DFT results

| formula | space group | functional | remark | ZrC–NbC mixing energy (Fm3̄m endmembers as reference) [meV per atom] |
|---|---|---|---|---|
| Zr₃NbC₄ | #221 | DFT (PBE) | doubtful: it includes the strain energy of another functional's geometry | -1.108 |
| ZrNb3C4 | Pm-3m | DFT-LDA | doubtful | -4.386 |